Computed values

Within LDA, B2 VRu [Pm3̄m, #221] (+1% biaxial strain in the (001) plane) is found to have a minimum optical phonon frequency ω_min at the Γ point (imaginary modes negative) of 76.57 cm^-1.